When a neutral Bi-site vacancy in titanium bismuth selenide TiBiSe2 in P-6m2, #187 (supercell size: 36 atoms) is calculated with hybrid DFT (HSE06), the largest spin moment on one atom is 0.771 μB.